Computed values

Calculations on substitutional N at the O site in amorphous InGaZnO₄ (at an O site originally bonded to Ga at 1.86 Å, Zn at 1.97 Å, In at 2.21 Å) with r2SCAN meta-GGA (remark: a learned potential made the glass; not checked against measurements, and a related check on crystals missed; one site in one model) yield a reaction energy for filling the oxygen vacancy with ½N₂ (charge state 0 → -1, Fermi level at the CBM, negative if favorable) of -0.06 eV and a reaction energy for filling the oxygen vacancy with ½N₂ (charge state +2 → -1, Fermi level at the CBM, negative if favorable) of 0.14 eV. Calculations on the etch step (*O)Si(OH)3 + H3PO4(g) → *OH + Si(OH)3(OPO(OH)2)(g) (H3PO4 breaking the last Si-O back bond; once the site has reacted with 1 H2O) on α-quartz SiO₂(0001) slab at a geminal hydroxyl coverage of 9.7 OH/nm² (1.44 nm² cell) with r2SCAN+rVV10 yield a Si-O distance at the transition state (a bond that the reaction forms) of 1.70 Å, a O-H distance at the transition state (a bond that the reaction forms) of 1.23 Å, a scissile O–H bond length in the transition structure of 1.20 Å, a scissile Si–O bond length in the transition structure of 1.92 Å and a TS imaginary frequency (lower bound) of 493 cm^-1.